DFT results

C₁₃H₁₁Br₂N₂Sb [Cm, #8], under biaxial strain of -1% in the (001) plane
functional: DFT-r2SCAN
total energy per atom referenced to zero strain: 0.103 meV atom⁻¹
mean in-plane stress σ∥ (positive = tensile): -0.149 GPa

L12 ScIr₃ [Pm3̄m, #221]
functional: TM
calculated energy band gap: 0.00 eV

YInAl2O6 [Cm]
functional: SevenNet-0 (machine-learned potential)
lowest optical-branch frequency at the BZ center (negative for an imaginary mode): -111.3 cm^-1

ordered In₀.₅Ga₀.₅P [P3m1, #156]
functional: DFT-r2SCAN
volumetric mass density: 4.461 g/cm3
⟨dNN⟩: 2.413 Å
lattice parameter a: 4.000 Å
cell length c: 6.620 Å
P-site bond length averaged over the 4 nearest neighbours: 2.462 Å

CdRhCo₂C [P4/mmm, #123]
functional: SevenNet-0 (machine-learned potential)
remark: without LO-TO splitting
top zone-centre optical mode: 497 cm^-1

Mg3HgZn4S8 [P3m1]
functional: DFT-r2SCAN
electron effective mass m*: 0.26 m₀

Na₂ScFeO₄ [P2/m, #10]
functional: MACE-MPA-0 (machine-learned potential)
lowest optical-branch frequency at the BZ center (negative for an imaginary mode): 140.3 cm^-1

ZrAgSn [I4/mmm, #139]
functional: DFT-PBEsol
heat of formation: -0.39 eV atom⁻¹